[DFT-PBE] CaCeO₇Zr₂ in Imma: calculated band gap = 1.12 eV